DFT results

bare α-quartz SiO2(0001), closed by siloxane bridges, band of the N-C stretch of CH2 bonded to C and N (mixed with the N-C stretch of CH3 bonded to N; skeletal bend at Hf bonded to three N and O; 3 modes per cell) at the reacting site after the step Hf(NEtMe)4 → Hf(NEtMe)3* + NEtMe*, cell area 1.4 nm²; r2SCAN+rVV10 (remark: the product may have lower forms); average bond length for the stretching mode 1.455 Å; Cartesian force constant of the bonded pair projected onto the bond axis 19.0 eV/Å²; assigned motion's contribution to the vibrational band 27 %
clean Si(111)-2×2 with adatoms, band of the Si-H stretch of SiH bonded to four Si (one mode per cell) at the reacting site after the step Si2H6(g) → Si2H5* + H* (at an adatom and the nearest rest atom (bare Si and bare Si)), 1.5 nm² cell; r2SCAN+rVV10 (remark: the product may have lower forms); average bond length for the stretching mode 1.497 Å; Cartesian force constant of the bonded pair projected onto the bond axis 15.9 eV/Å²